Computed values

Calculations on an O atom (bonded to 1 In, 1 Ga and 2 Zn; 3.60 Å from the defect) at an O vacancy (charge +2; the missing O was bonded to 1 Ga and 3 Zn; nearest metals Zn at 2.1 Å, Zn at 2.1 Å, Ga at 2.1 Å, Zn at 2.3 Å and Ga at 3.1 Å) in amorphous InGaZnO4 with r2SCAN meta-GGA (remark: not checked against measurements; a learned potential made the glass; without the cell's charged background, about 0.2 eV higher per unit of positive charge; with the core hole its sign may differ) yield an initial-state contribution to the O 1s binding energy shift from the average over O atoms in the defect-free film of 0.12 eV and a defect-induced initial-state shift in the O 1s binding energy of the same atom of -0.14 eV.